With DFT (r2SCAN), we obtain for amorphous Co74P18Ta8 (remark: a learned potential made the glass) a mass density of 9.321 g cm⁻³, an average coordination number Z of 12.2, an average bond length d_avg of 2.522 Å and an energy of formation from the elements of -0.131 eV atom⁻¹.
With r2SCAN with HSE06's shift, we obtain for a-Hf0.7Al0.3OxNy (N/(N+O) = 0.32) (remark: a learned potential made the glass) a computed Tauc bandgap Eg of 3.62 eV and a refractive index (633 nm) of 2.235.
With DFT (r2SCAN), we obtain for a-SiO2-SrO (30 mol% SrO, balance SiO2) (remark: a learned potential made the glass) a form. energy of -3.044 eV atom⁻¹.
Calculations on a-In14S8Sb5Te73 with r2SCAN with HSE06's shift (remark: a learned potential made the glass) yield a refractive index (1550 nm) of 4.680.
With r2SCAN with HSE06's shift, we obtain for amorphous Ge28Se37Te35 (remark: a learned potential made the glass) a refractive index (1550 nm) of 3.131.
With DFT (r2SCAN), we obtain for amorphous Co16Fe64Nb20 alloy (remark: a learned potential made the glass) a mass density of 8.156 g cm⁻³, an average coordination number Z of 12.7, an average bond length d_avg of 2.660 Å and an energy of formation from the elements of 0.110 eV atom⁻¹.
Calculations on a-Ge28S17Se10Te45 with r2SCAN with HSE06's shift (remark: a learned potential made the glass) yield a refractive index (1550 nm) of 3.304.
With DFT (r2SCAN), we obtain for amorphous Al29Si27Mg23K21 oxide (remark: a learned potential made the glass) a static relative permittivity of 7.03.